DFT results

Task: estimate the MACE-MPA-0+D3(BJ) (machine-learned potential) result for S-site P (next to 3 Zr) in trigonal S4TiZr in P-3m1, #164 (1 out of 16).
Answer: ΔE_sub 2.36 eV